First-principles data

lead cadmium tin telluride (Pb₂CdSnTe₄) (R3m, #160) | PBEsol (remark: without LO-TO splitting) | top optical phonon 129 cm⁻¹
Ba₆PN₂ (C2/m, #12) | PBEsol (remark: doubtful: it relaxed to a cell whose proportions differ from the given one's by over 8%; without LO-TO splitting) | top optical phonon 291 cm⁻¹
Mo-Sn compound MoSn₅ (I4/mcm, #140) | PBEsol (remark: without LO-TO splitting) | top optical phonon 233 cm⁻¹
La-Y-Au-Zn compound LaYAuZn (P4mm, #99) | PET-MAD-S 1.6 (machine-learned potential) (remark: without LO-TO splitting) | top optical phonon 150 cm⁻¹
Fe-Co-Ni compound Fe₃Co₂Ni₇ (C2, #5) | MEAM (force field) (remark: without LO-TO splitting) | top optical phonon 309 cm⁻¹
PdV2Te6 (C2/m) | rVV10 (remark: without LO-TO splitting) | top optical phonon 264 cm⁻¹
rubidium potassium fluoride (RbK₄F₅) (C2/m, #12) | SevenNet-l3i5 (machine-learned potential) (remark: without LO-TO splitting) | top optical phonon 243 cm⁻¹
niobium manganese sulfide (NbMn₂S₆) (C2/m, #12) | rVV10 (remark: without LO-TO splitting) | top optical phonon 360 cm⁻¹
W-Pt-Pd compound W₂PtPd₃ (Pmm2, #25) | PET-MAD-S 1.6 (machine-learned potential) (remark: without LO-TO splitting) | top optical phonon 222 cm⁻¹
Ni-Cu-Ga compound Ni₃Cu₂Ga (Cmmm, #65) | PBEsol (remark: without LO-TO splitting) | top optical phonon 286 cm⁻¹
Rh-Co compound RhCo₃ (P4/mmm, #123) | PBEsol (remark: without LO-TO splitting) | top optical phonon 248 cm⁻¹
V-Pd compound VPd (P4/nmm, #129) | PET-OMat-S (machine-learned potential) (remark: without LO-TO splitting) | top optical phonon 258 cm⁻¹